Simulation summary

compound & system & theory & remark & thermochemical threshold energy at 0 K [eV] \\
\hline
gas-phase dissociative electron attachment e⁻ + Ni(MeCp) → Ni + MeCp⁻ & - & PBE0-D3(BJ)//ωB97X-D3(BJ) & not checked against measurements & 1.00 \\
gas-phase electron-impact dissociative ionization ZrF₄(AsH₃) + e⁻ → AsH₃⁺ + ZrF₄ + 2e⁻ & - & ωB97M-V//ωB97X-D3(BJ) & not checked against measurements & 9.99 \\
the gas-phase dissociative ionization e⁻ + Fe(OH) → Fe⁺ + OH + 2 e⁻ & - & r2SCAN-D4//ωB97X-D3(BJ) & not checked against measurements; a ground state's spin is unsure & 11.48 \\
the gas-phase dissociative electron attachment e⁻ + MoCpF → MoCp + F⁻ & - & B2GP-PLYP-D3(BJ)//ωB97X-D3(BJ) & not checked against measurements & 3.28 \\
gas-phase electron-impact dissociative ionization InHFCl + e⁻ → H⁺ + InFCl + 2e⁻ & - & ωB97M-V//ωB97X-D3(BJ) & not checked against measurements & 16.37 \\
the gas-phase dissociative electron attachment e⁻ + CF3CH=CF2 → CF2=CH⁻ + CF3 & parent molecule: 1,1,3,3,3-pentafluoropropene & PBE0-D3(BJ)//ωB97X-D3(BJ) & not checked against measurements & 2.87 \\
process e⁻ + SnH₃(NCO) → SnH₃ + NCO⁻ (dissociative attachment, gas phase) & - & r2SCAN-D4//ωB97X-D3(BJ) & not checked against measurements & 0.37 \\
formation of the CHCl⁺/F⁻ ion pair in electron collisions with free CHFCl molecules & - & CCSD(T)//ωB97X-D3(BJ) & not checked against measurements & 10.56 \\
LiBr-loss channel in gas-phase electron ionization of (LiBr)2 yielding LiBr⁺ and 2 electrons & - & ωB97M-V//ωB97X-D3(BJ) & not checked against measurements & 10.97 \\
process e⁻ + SnCl₃(NSi₂H₆) → SnCl₃ + NSi₂H₆⁻ (dissociative attachment, gas phase) & - & ωB97M-V//ωB97X-D3(BJ) & not checked against measurements & 0.34 \\
gas-phase electron-impact dissociative ionization SnH₂F + e⁻ → H⁺ + SnHF + 2e⁻ & - & PBE0-D3(BJ)//ωB97X-D3(BJ) & not checked against measurements & 15.17 \\
dissociative electron attachment to gas-phase TeCl₃ yielding Cl⁻ and TeCl₂ & - & B2GP-PLYP-D3(BJ)//ωB97X-D3(BJ) & not checked against measurements & -1.94 \\
gas-phase dissociative ionization e⁻ + MgMe(NH2) → Mg(NH2) + CH3⁺ + 2 e⁻ & - & r2SCAN-D4//ωB97X-D3(BJ) & not checked against measurements & 12.61 \\
gas-phase dissociative electron attachment e⁻ + CH2C≡CH → CHCCH + H⁻ & parent molecule: propargyl radical & B2GP-PLYP-D3(BJ)//ωB97X-D3(BJ) & not checked against measurements; spin-contaminated & 3.61 \\
the gas-phase dissociative ionization e⁻ + MoO2ClBr → MoOClBr + O⁺ + 2 e⁻ & - & PBE0-D3(BJ)//ωB97X-D3(BJ) & not checked against measurements & 19.67 \\
gas-phase dissociative ionization e⁻ + Mo(iPrCp) → Mo + iPrCp⁺ (rearranged) + 2 e⁻ & - & PBE0-D3(BJ)//ωB97X-D3(BJ) & not checked against measurements & 9.14 \\
the gas-phase ion-pair formation e⁻ + ZnCl(OSiH3) → ZnCl⁻ + SiH3O⁺ (rearranged) + e⁻ & - & B2GP-PLYP-D3(BJ)//ωB97X-D3(BJ) & not checked against measurements & 8.45 \\
the gas-phase dissociative ionization e⁻ + thiophene → C4H3S (SMILES [c]1ccsc1) + H⁺ + 2 e⁻ & - & r2SCAN-D4//ωB97X-D3(BJ) & not checked against measurements & 18.31 \\
gas-phase dissociative ionization e⁻ + InH(NMe2) → In(NMe2) + H⁺ + 2 e⁻ & - & CCSD(T)//ωB97X-D3(BJ) & not checked against measurements & 14.63 \\
gas-phase ion-pair formation e⁻ + SiH2(vinyl) → SiH(vinyl)⁺ + H⁻ + e⁻ & - & CCSD(T)//ωB97X-D3(BJ) & not checked against measurements & 10.38 \\
gas-phase ion-pair formation e⁻ + AlMe(SMe) → AlMe⁺ + SMe⁻ + e⁻ & - & ωB97M-V//ωB97X-D3(BJ) & not checked against measurements & 8.11 \\
gas-phase dissociative ionization e⁻ + SiCpCl3 → SiCpCl2⁺ + Cl + 2 e⁻ & - & r2SCAN-D4//ωB97X-D3(BJ) & not checked against measurements & 11.08 \\
gas-phase dissociative electron attachment e⁻ + MoO2EtCl → Mo(O)EtCl + O⁻ & - & r2SCAN-D4//ωB97X-D3(BJ) & not checked against measurements; a ground state's spin is unsure & 5.34 \\
the gas-phase dissociative electron attachment e⁻ + CH2FCF3 → CH2FCF2 + F⁻ & parent molecule: 1,1,1,2-tetrafluoroethane & CCSD(T)//ωB97X-D3(BJ) & not checked against measurements & 2.05 \\